According to r2SCAN+U, FeNa$_{2}$F$_{5}$ (C2/c, #15) has a V/N of 13.3 A^3/atom.
According to r2SCAN+rVV10, BiBeHf (P4/nmm, #129) has an E$_{f}$ of 0.33 eV atom⁻¹.
At the Boltzmann equation in r2SCAN, with Zn's mass set to 24.3 level, ZnMg$_{2}$O$_{3}$ (P$\bar{3}$m1, #164) (temperature: 300, grain: 20, mass of: Zn, mass: 24.3) shows an average lattice thermal conductivity at 300 K for a grain size of 20 nm (BTE, r2SCAN, atomic mass of one element modified) of 11.31 W/m-K.
According to r2SCAN+rVV10, Zn$_{2}$MgP$_{2}$ (P$\bar{3}$m1, #164) has a r2SCAN phonon thermal conductivity in the a direction at 300 K from Boltzmann transport theory of 4.35 W/m-K, a lattice thermal conductivity along the b axis at 300 K (BTE, r2SCAN) of 4.35 W/m-K, a lattice contribution to the c-axis thermal conductivity at 300 K from Boltzmann transport theory at the r2SCAN level of 3.06 W/m-K, a phonon mean-free-path at a normalised accumulated thermal conductivity of 0.5 at 300 K (Peierls–Boltzmann equation, r²SCAN) of 22.7 nm, a r2SCAN-BTE orientationally averaged lattice thermal conductivity at 300 K in the isotopically pure limit of 3.98 W/m-K and a r2SCAN BTE 4ph share of heat-carrying phonon scattering at T = 300 K of 10.0 %.
According to r2SCAN meta-GGA, RuWTa$_{2}$ (Fm$\bar{3}$m, #225) has a V/N of 16.2 A^3/atom.
According to r2SCAN meta-GGA, Cu$_{2}$Hf (P6/mmm, #191) has a density ρ of 11.44 g/cm^3, a formation energy with respect to competing phases of 42 meV atom⁻¹, a cohesive energy E$_{c}$ of 4.86 eV atom⁻¹ and a total DOS at the Fermi energy of 0.41 per eV per atom.
At the r2SCAN meta-GGA level, Ga$_{16}$Ir$_{7}$Sc$_{6}$ (Fm$\bar{3}$m, #225) shows a rigidity modulus of 48 GPa and a Young's modulus of 130 GPa.
At the HSE06 hybrid DFT level, In$_{4}$Y$_{4}$O$_{11}$ (P1, #1) shows a computed smallest valence-to-conduction band separation at the same k-point of 2.54 eV.
According to r2SCAN meta-GGA, WRu7 (P-6m2) has an E$_{f}$ of -0.04 eV atom⁻¹.
According to r2SCANh, of the electrons alone, at long wavelengths, kyawthuite (bismuth antimonate) (C2/c, #15) has a Δn of 0.104 and a refractive index n of 2.162.
At the AMSET without the carriers' screening of phonons (r2SCAN's bands fitted to HSE06's, with spin-orbit coupling) level, thallium gallium telluride (TlGaTe$_{2}$) (I4/mcm, #140) shows a ratio of POP to total scattering rate for holes in the pristine crystal at T = 600 K of 96 %, a p-type power factor anisotropy at 600 K (AMSET, best-axis peak over worst-axis value at the same doping) of 7.4, an AMSET best-axis power factor S²σ at optimal hole doping at 600 K of 14.2 μW/(cm K²), a hole conductivity σ$_{p}$ from AMSET (10¹⁹ holes/cm³, 600 K) of 12 S/cm and an AMSET carrier mobility at a p-type doping level of 10¹⁹ cm⁻³ and T = 600 K of 7 cm² V⁻¹ s⁻¹.
According to r2SCAN's bands fitted to HSE06's (with spin-orbit coupling), cubic zinc sulfide has a HSE06+SOC band gap of the bands used (negative for band overlap) of 3.40 eV.